Calculations on rhombohedral W2TiTa2C5 [R3m] with r²SCAN (remark: doubtful) yield a density of states within about 0.2 eV of the Fermi level of 0.350 states/eV per atom. Calculations on triclinic C22H12Se4 [P-1] (lattice parameters set to C22H12S4 values) with r²SCAN+D3(BJ) yield a computed smallest direct gap of 1.685 eV. Calculations on rhombohedral LiScTi2O6 [R3] with SevenNet-l3i5 (machine-learned potential) yield a formation energy of -3.03 eV per atom. Calculations on orthorhombic Zr2ZnAl [Pmmm] with DFT-LDA yield a formation energy of -0.38 eV per atom. With HSE06+D3(BJ), we obtain for hexagonal W2N3 a volume of 10.7 Å³ per atom. With LAK, we obtain for Cd4SnS2Se3 [R-3m] a density of states within about 0.2 eV of the Fermi level of 0.091 states/eV per atom. With GGA-PBEsol, we obtain for cubic BaSi2 [P4_332] ((001) plane strained biaxially by -1.2%) an energy relative to the unstrained cell of 2.034 meV/atom and a mean in-plane stress, positive in tension of -1.092 GPa. Calculations on Ti5Al11 [P4mm] (+3.6% uniaxial strain along [110]) with BEEF-vdW yield a density of states within about 0.4 eV of the Fermi level of 0.502 states/eV per atom, an energy relative to the unstrained cell of 11.62 meV/atom and a uniaxial stress, positive in tension of 6.454 GPa.